crystal, symmetry, system, method, remark, result
Dy5S4, R-3m, (10-110)-oriented surface, r2SCAN meta-GGA, "on (1 0 −1 10), next to Dy", dissociation barrier of adsorbed H2 (r2SCAN) 0.04 eV; dissociative chemisorption energy of H2 with fragments on neighbouring sites at the r²SCAN level -1.74 eV; r2SCAN transition-state energy for H2 dissociation -0.11 eV
Ga9Ni2Y3, Immm, (001)-oriented surface, r2SCAN meta-GGA, "on (001), next to Ga and Y", dissociation barrier of adsorbed H2 (r2SCAN) 0.33 eV; kinetic barrier to dissociative adsorption of H2 gas with the r2SCAN meta-GGA 0.125 eV; dissociative chemisorption energy of H2 with fragments on neighbouring sites at the r²SCAN level -0.55 eV; r2SCAN transition-state energy for H2 dissociation 0.12 eV